Computed values

lithium orthothioborate (Li3BS3) (Pnma), substitutional Si on the B site
functional: r²SCAN with HSE06 band edges
ZPL (e⁻ capture at q = +1): 2.17 eV
relaxation energy for electron capture in charge state +1: 1.28 eV
mean energy of the phonons coupled to electron capture by a center of charge +1: 29 meV
lower-bound estimate of the Huang–Rhys parameter S for electron trapping in charge state +1: 43.6
classical barrier for nonradiative electron capture in the +1 charge state: 0.16 eV
photoluminescence peak energy for radiative recombination of a conduction-band electron with the defect in charge state +1: 0.89 eV

ZnGa2SiAs4(101) (I-42m), top layer a half layer of Zn, then As, from the bulk band edges
functional: HSE
ionization potential (IP): 5.2 eV

BaIrGe3(101) (I4mm), top layer a half layer of Ba, then Ge and Ir and, on the other side, top layer a half layer of Ba, then Ge and Ge
functional: r²SCAN
averaged surface energy E_surf: 0.94 J m-2
half the trace of the mean surface stress tensor (tensile positive): 1.6 N/m

CaAgSb (Pnma), substitutional Sr on the Ag site, Δμ at the growth limit of lowest defect ΔH_f
functional: r²SCAN with HSE06 band edges
remark: further charges may be stable
ΔE_f(q = +1) with the Fermi energy at the VBM: 1.88 eV
ΔE_f(q = 0) with the Fermi energy at the VBM: 2.28 eV

Rb2SbB3O8 (P21/c), Ba on Rb's site, site 4e at 0.21 0.1 0.42, in the growth that favours it most
functional: r²SCAN with HSE06 band edges
ΔE_f(q = +1) with the Fermi energy at the VBM: -2.58 eV
ΔE_f(q = 0) with the Fermi energy at the VBM: 1.98 eV
ΔE_f(q = -1) with the Fermi energy at the VBM: 5.47 eV

Ag2HgSiTe3Se (Cm), Te monovacancy, Wyckoff position 2a (0.32, 0, 0.79)
functional: HSE
remark: further charges may be stable
charge-state transition level (0/2+) referenced to the VBM: 0.29 eV
charge-state transition level (0/2+) under the CBM: 0.64 eV

anatase (titanium dioxide), pair made of substitutional Mg on the Ti site and substitutional Al on the Ti site
functional: HSE
remark: the host may rearrange around Al_Ti–Mg_Ti(0); the host may rearrange around Mg_Ti(+1)
complex binding energy for (Al(Ti)–Mg(Ti))⁰ formed from Al(Ti)⁻ + Mg(Ti)⁺ (> 0 is attractive): 1.38 eV

ordered CdTe0.5Se0.5 (I-42d)
functional: r²SCAN+rVV10
cell volume per atom: 31 Å³ per atom

Sr5Ga6O14 (P2_1/c), substitutional Dy on the Sr site, at (0.16, 0.09, 0.47), Wyckoff 4e, for the growth condition that minimizes the defect's E_f
functional: r²SCAN with HSE06 band edges
midgap formation energy: -0.22 eV

CrV3O9(100) (C2/c), top layer a half layer of Cr, then O, from the bulk band edges
functional: r²SCAN+U
electron affinity: 5.1 eV

NaY(PO4)F (C2/m), substitutional Cr on the Y site
functional: r²SCAN with HSE06 band edges
remark: further charges may be stable
300 K emission peak width (FWHM) for capture of a VBM hole by the -1 charge state: 0.80 eV

Al3BC3 (P63cm), interstitial Al
functional: HSE
charge-state transition level (−/0) referenced to the VBM: 1.66 eV
charge-state transition level (−/0) under the CBM: 0.92 eV
charge-state transition level (2−/−) referenced to the VBM: 2.23 eV
charge-state transition level (2−/−) under the CBM: 0.34 eV
charge-state transition level (3−/2−) referenced to the VBM: 2.48 eV
charge-state transition level (3−/2−) under the CBM: 0.09 eV

Si0.923Ti0.077C (F-43m), random alloy
functional: HSE
calculated band-gap energy (incl. SOC): 2.38 eV
calculated E_g bowing factor: -0.72 eV

wurtzite gallium nitride (P6_3mc), pair made of substitutional Ca on the Ga site and substitutional C on the N site
functional: HSE
remark: C_N–Ca_Ga(+4) may not be converged
net magnetic moment of the defect with charge +4: 0 μ_B

zinc-blende boron nitride, B antisite on the N site
functional: HSE
charge-state transition level (2−/−) referenced to the VBM: 3.81 eV
charge-state transition level (2−/−) under the CBM: 1.98 eV

CdI2-type titanium dichloride(11-21) (P-3m1), top layer Cl, then Ti, from the bulk band edges
functional: r²SCAN+U+rVV10
electron affinity: 2.8 eV

ordered BeTe0.6Se0.4(1110) (I-4m2), top layer Be5Te3Se2, then Be5Te3Se2
functional: r²SCAN
outward displacement of the outermost Te atoms relative to the slab centre: 0.26 angstrom
outward displacement of the outermost Se atoms relative to the slab centre: -0.05 angstrom

Cu3Cr8SnS16 (R3m), (10-11) surface, ending in 2 S (out of 3 S) over S and Cu
functional: r²SCAN
work function φ: 5.6 eV

diopside (CaMgSi2O6) (C2/c), Al on Mg's site
functional: HSE
charge-state transition level (−/+) referenced to the VBM: 5.95 eV
charge-state transition level (−/+) under the CBM: 1.06 eV

Ag2InGaSe4 (I-4), (101) surface, ending in Se over In and, on the other side, ending in Ag over Se and Ag
functional: r²SCAN+rVV10
averaged surface energy E_surf: 0.48 J m-2
half the trace of the mean surface stress tensor (tensile positive): 0.1 N/m

Ti3TaN4 (Pm-3m), interchange of one Ta atom and one Ti atom, charge: 0
functional: r²SCAN
swap energy ΔE_swap for two nearby atoms: 0.08 eV

rock-salt barium oxide (Fm-3m), Li interstitial defect
functional: HSE
charge-state transition level (0/+) referenced to the VBM: 3.32 eV
charge-state transition level (0/+) under the CBM: 0.00 eV

MnAlSi(101) (I4mm), top layer a half layer of Si, then Al
functional: r²SCAN
work function φ: 4.1 eV

cubic dysprosium oxide(111), top layer 3 O, then 3 O and 3 O, from the bulk band edges
functional: r²SCAN
remark: 4f levels left out
electron affinity: 1.7 eV

Ba2Cu3VS6(110) (C2/c), top layer S, then S and Ba, from the bulk band edges
functional: HSE
ionization potential (IP): 5.4 eV

CuCdGaS3 (Cm), Cu monovacancy, Δμ at the growth limit of lowest defect ΔH_f
functional: r²SCAN with HSE06 band edges
remark: further charges may be stable
midgap formation energy: 0.03 eV

magnesium diselenite (MgSe2O5) (Pbcn), substitutional C on the O site, growth environment most conducive to this defect, lattice site 4c (0, 0.43, 0.25)
functional: r²SCAN with HSE06 band edges
remark: further charges may be stable
midgap formation energy: 6.49 eV

Ta5Si1.5Ga1.5 (I4/mcm), random-alloy phase
functional: r²SCAN
cell volume per atom: 16 Å³ per atom

Nd2Mn3Sb4S12(001) (P-1), top layer Sb, then S, from the bulk band edges
functional: r²SCAN
remark: 4f levels left out
electron affinity: 3.0 eV

Hg3Te2Cl2 (I2_13), interchange of one Hg atom and one Te atom, charge: 0
functional: r²SCAN+rVV10
swap energy ΔE_swap for two nearby atoms: 2.52 eV

ordered AlSb0.25As0.75 (P-43m), As monovacancy
functional: HSE
charge-state transition level (+/3+) referenced to the VBM: 0.12 eV
charge-state transition level (+/3+) under the CBM: 1.24 eV
charge-state transition level (−/+) referenced to the VBM: 0.74 eV
charge-state transition level (−/+) under the CBM: 0.62 eV

brannerite-type ZnV2O6 (C2/m), Zn vacancy
functional: r²SCAN with HSE06 band edges
number of unpaired electrons in the +4 charge state: 0.00
number of unpaired electrons in the +3 charge state: 1
number of unpaired electrons in the +2 charge state: 2
number of unpaired electrons in the -2 charge state: 0.00